{"compound": "adsorbed C monomer on ML 1T-HfS2", "method": "GGA-PBEsol", "remark": "not checked against measurements; the adatom is metastable, as it's lower once it enters or rearranges the surface", "adatom binding energy relative to the free atom (negative = bound) [eV]": -4.238}
{"compound": "V/Ta(110) (single adatom)", "method": "r2SCAN+rVV10", "remark": "this method missed its lab check on metal adatoms", "adatom binding energy relative to the free atom (negative = bound) [eV]": -4.447}
{"compound": "lone Ru adatom on the Sn-alloyed Cu(100) surface, with Sn in 25% of top-layer sites", "method": "GGA-PBEsol", "remark": "the same calculation in r2SCAN+rVV10 missed its lab check on metal adatoms; the adatom is metastable, as it's lower once it enters or rearranges the surface; the adatom is partly embedded, or the surface buckles under it; the added element's arrangement is assumed", "adatom binding energy relative to the free atom (negative = bound) [eV]": -4.487}
{"compound": "a single W adatom on graphene under 3% of biaxial tension", "method": "GGA-PBEsol", "remark": "the same calculation in r2SCAN+rVV10 missed its lab check on metal adatoms; functionals disagree on its spin", "adatom binding energy relative to the free atom (negative = bound) [eV]": -1.525}
{"compound": "W/Zr(0001) (single adatom)", "method": "GGA-PBEsol", "remark": "the same calculation in r2SCAN+rVV10 missed its lab check on metal adatoms; functionals disagree on its spin", "adatom binding energy relative to the free atom (negative = bound) [eV]": -6.413}
{"compound": "adsorbed Zn monomer on fully Cl-capped Si(111) (one Cl per topmost Si)", "method": "r2SCAN+rVV10", "remark": "this method missed its lab check on metal adatoms", "adatom binding energy relative to the free atom (negative = bound) [eV]": -0.105}
{"compound": "single Nb adatom on bare CoSi2(111), ending in a Si-Co-Si trilayer", "method": "r2SCAN+rVV10", "remark": "this method missed its lab check on metal adatoms", "adatom binding energy relative to the free atom (negative = bound) [eV]": -7.540}
{"compound": "lone Pt adatom on 3% biaxially compressed Ir(111)", "method": "GGA-PBEsol", "remark": "the same calculation in r2SCAN+rVV10 missed its lab check on metal adatoms", "adatom binding energy relative to the free atom (negative = bound) [eV]": -5.278}
{"compound": "lone Pt adatom on 3% biaxially compressed Ti(0001)", "method": "r2SCAN+rVV10", "remark": "this method missed its lab check on metal adatoms; probably depends on the cell's size; the clean slab's structure differs between functionals", "adatom binding energy relative to the free atom (negative = bound) [eV]": -7.291}
{"compound": "F/Au(111) (single adatom)", "method": "r2SCAN+rVV10", "remark": "not checked against measurements", "adatom binding energy relative to the free atom (negative = bound) [eV]": -2.988}
{"compound": "adsorbed Sn monomer on ML 1T-PtS2", "method": "r2SCAN+rVV10", "remark": "this method missed its lab check on metal adatoms", "adatom binding energy relative to the free atom (negative = bound) [eV]": -1.720}
{"compound": "isolated titanium adatom on TiN(111) with NH groups filling all nitrogen sites of the next growth layer", "method": "r2SCAN+rVV10", "remark": "this method missed its lab check on metal adatoms; it has partly or wholly broken a bond of the surface; an idealized termination", "adatom binding energy relative to the free atom (negative = bound) [eV]": -5.839}
{"compound": "P/W(110) (single adatom)", "method": "GGA-PBEsol", "remark": "not checked against measurements", "adatom binding energy relative to the free atom (negative = bound) [eV]": -6.420}
{"compound": "Cr/Ru(0001) (single adatom)", "method": "RPBE", "remark": "the same calculation in r2SCAN+rVV10 missed its lab check on metal adatoms; functionals disagree on its spin", "adatom binding energy relative to the free atom (negative = bound) [eV]": -2.795}
{"compound": "adsorbed Pt monomer on ML 1T-HfSe2", "method": "HSE06+D3(BJ)//r2SCAN+rVV10", "remark": "the same calculation in r2SCAN+rVV10 missed its lab check on metal adatoms", "adatom binding energy relative to the free atom (negative = bound) [eV]": -4.598}
{"compound": "individual Ti adatom on Al(111) at +1.5% (tensile) in-plane biaxial strain", "method": "r2SCAN+rVV10", "remark": "this method missed its lab check on metal adatoms", "adatom binding energy relative to the free atom (negative = bound) [eV]": -2.945}